Simulation summary

At the HSE level, Al(C)-N(C) in diamond (C) (charge +1, spin 1/2, about Cs symmetry, nucleus: C with 4 C at 1.53 to 1.54 Å, 2.37 Å from the atom with the most spin, mean of 2 alike) (remark: probably depends on the cell's size) shows a principal ¹³C hyperfine value (smallest in size) of 3.33 MHz, a principal ¹³C hyperfine value (middle in size) of 3.37 MHz, a principal ¹³C hyperfine value (largest in size) of 15.6 MHz and a core-polarization part of the isotropic ¹³C hyperfine coupling of -4.12 MHz. According to HSE, Pt(Si) in 4H-CSi (4H polytype, charge 0, spin 1, on the hexagonal site of Si, about Cs symmetry, nucleus: C with 4 Si at 1.88 to 1.89 Å, 4.76 Å from the atom with the most spin) (remark: the ground state is unsure) has a principal ¹³C hyperfine value (smallest in size) of 6.68 MHz, a principal ¹³C hyperfine value (middle in size) of 6.78 MHz, a principal ¹³C hyperfine value (largest in size) of 10.5 MHz and a core-polarization part of the isotropic ¹³C hyperfine coupling of -1.15 MHz.